First-principles data

MgAg2Cu, thin (110)-oriented layer, ~11 Å thick, outermost Ag replaced by Au by BEEF-vdW → near-Fermi-level density of states (DOS, window half-width ≈ 0.2 eV) 0.298 states/eV per atom
Cs4IrO4 (0 1 0) (C2/m), 13.3 Å slab by DFT-HSE06 → electron affinity (EA) 1.9 eV
Mg2Sc2RhAg3 (I4/mmm) by DFT-PBEsol → calculated energy gap 0.0 eV
Ga2PbBr6 (R3) by rev-vdW-DF2 → Voigt–Reuss–Hill shear modulus 5.32 GPa, E_Hill 13.61 GPa, stiffness matrix element C11 21.36 GPa, stiffness matrix element C12 7.09 GPa, stiffness matrix element C13 4.19 GPa, stiffness matrix element C33 19.25 GPa